Simulation summary

regular hafnium–oxygen bond near the interface of HfSiO4 on silicon(001), 1.4 Å into the amorphous HfSiO4 from interface 1, the upper (001) face of Si against HfSiO4, total charge 0, reaction: Hf-O + H2 → Hf-H + H-O; HISS (remark: one path at one site in one model; not checked against measurements); formation energy of the initial state from the neutral site and gas-phase H2 0.23 eV; energy of the transition state with respect to the neutral site plus free H2 2.70 eV; energy change from the isolated neutral site and gaseous H2 to the final state 2.50 eV